With GGA-PBEsol, we obtain for the cubic ScIrBi(1 1 0) surface (space group F4̄3m, #216) (9.0 Å film) a calculated band gap of 0.00 eV.